r2SCAN+rVV10 predicts that B2H6/aminated m-HfO2(001) (3.8 μ-NH2 and 3.8 μ-OH per nm²) (non-dissociative adsorption, θ = 0.95 nm⁻²) (remark: the surface is metastable, as it has a lower form) has a shortest bond from adsorbate H to surface Hf of 2.66 Å and a largest change in B-H bond length on adsorption of 0.007 Å.